crystal & case & method & remark & isotropic ²⁷Al hyperfine coupling a [MHz] & axial ²⁷Al hyperfine coupling b (A∥ = a + 2b) [MHz] \\
\hline
aluminum nitride (AlN) & Sb-for-N substitution, charge +1, spin 1/2, about C3v symmetry, nucleus: Al with 4 N at 1.87 to 2.12 Å, 1 Sb at 2.55 Å and 3 Al at 2.61 Å, 2.55 Å from the atom with the most spin & DD-PBE0 on HSE06 geometries & the isotropic part lacks core polarization & -27.1 & 8.71 \\